First-principles data

formula & symmetry & case & functional & remark & result \\
\hline
hafnium zirconate (HfZrO$_{4}$) & No. 7 & carbon-on-oxygen substitution neighboring a gallium-on-hafnium substitution, polar orthorhombic phase, Hf and Zr in alternate (001) planes, charge 0, spin 1/2, on the O site with 2 Hf and 1 Zr at a mean 2.11 Å, about C1 symmetry, nucleus: Zr with 7 O at 2.03 to 2.83 Å and 1 C at 2.31 Å, 2.31 Å from the atom with the most spin & HSE & this charge is never the stable one & C$_{Q}$(⁹¹Zr) 23.5 MHz; η$_{Q}$ 0.23; net unpaired spin inside the atomic Voronoi polyhedron -0.002 electrons; local s-channel spin population (PAW-sphere projection) -0.002 electrons; N$_{d}$↑ − N$_{d}$↓ in the atom's PAW sphere -0.004 electrons; f-electron spin density integrated over the atomic PAW sphere 0.001 electrons \\
baddeleyite (zirconium oxide) & - & osmium-on-zirconium substitution, charge 0, spin 1, about C1 symmetry, nucleus: Zr with 7 O at 2.05 to 2.26 Å, 3.19 Å from the atom with the most spin & DD-PBE0 on HSE06 geometries & not checked against measurements & C$_{Q}$(⁹¹Zr) -21.8 MHz \\